Calculations on Y6AgTe3Se2 (space group C2/m) with r²SCAN+rVV10 yield a main component Vzz of the EFG tensor at Ag of -1.43 ×10²¹ V/m², a η of the EFG at Ag of 0.93, a main component Vzz of the EFG tensor at Se of 0.23 ×10²¹ V/m² and a η of the EFG at Se of 0.27.